First-principles data

* nickel silicide NiSi₂ (#225), isolated [110] wire in vacuum, 0.81 nm in diameter,, wire stoichiometry Ni₅Si₁₀, 15-atom 1D unit cell, axial current, 300 K, resolved by projection on spheres around the atoms: r2SCAN (remark: magnetic here, unlike the bulk, perhaps spuriously; another spin state competes) share of the ballistic conductance (on the undercoordinated atoms) 86.0 %
* nickel silicide NiSi (#62), freestanding 1.84 nm (010) film, 11 atomic layers thick, top surface covered by an ordered hydrogen overlayer at 3.5 atoms nm⁻², T = 300 K, current ∥ [100], from atomic-sphere projections: r2SCAN share of the ballistic conductance (layer 6 from the top, Ni/Si) 9.1 %, share of the ballistic conductance (layer 7 from the top, Ni/Si) 9.1 %, share of the ballistic conductance (layer 8 from the top, Ni/Si) 8.9 %, share of the ballistic conductance (layer 9 from the top, Ni/Si) 8.8 %, share of the ballistic conductance (layer 10 from the top, Ni/Si) 9.2 %, share of the ballistic conductance (layer 11 from the top, Ni/Si) 11.8 %